Simulation summary

* monoclinic hafnium oxide, interstitial Si atom: HSE06 hybrid DFT distance from the Si atom to its nearest neighbour, O (charge -2) 1.84 Å
* tetragonal barium titanate [P4mm, No. 99], Si atom occupying an O lattice site, at the 1b Wyckoff position with 2 Ti nearest neighbours, average distance 2.05 Å: HSE06 hybrid DFT (remark: the perfect host is probably unstable at 0 K; this charge state isn't settled) distance from the Si atom to its nearest neighbour, O (charge +6) 1.62 Å, displacement of the Si atom from the lattice site (charge +6) 1.69 Å